First-principles data

With RPBE-D3//r²SCAN+rVV10, we obtain for the CF3COOH adsorption complex on OH-covered amorphous SiO2, with 4.1 OH groups/nm² (coverage 0.69 per nm², intact) (remark: the same calculation in r2SCAN+rVV10 missed its lab check; one small patch, and a learned potential made the glass; the surface is metastable, as it has a lower form) an E_slab+ads − E_slab − E_ads,free of -0.77 eV.
With r²SCAN, we obtain for a Ga atom (bonded to 4 O and 1 H; to 5 O without the defect; 1.73 Å from the defect) at an O vacancy holding one H (charge +1; as H on metal; the missing O was bonded to 3 Ga; nearest metals Ga at 1.7 Å, Ga at 1.8 Å, Ga at 2.4 Å, Ga at 3.0 Å and Ga at 3.1 Å) in amorphous Ga2O3 (remark: not checked against measurements; a learned potential made the glass; includes a lasting rearrangement of the glass; without the cell's charged background, about 0.2 eV higher per unit of positive charge; with the core hole its sign may differ) an initial-state Ga 1s binding energy relative to the average for gallium in the defect-free film of -0.13 eV and an initial-state gallium 1s core-electron binding energy minus that of the same atom without the defect of 0.33 eV.